DFT results

Sc3ZrN4 (#221), element: Zr by r2SCAN, harmonic -> root-mean-square displacement of Zr along one axis at 298 K by r2SCAN 0.05 Å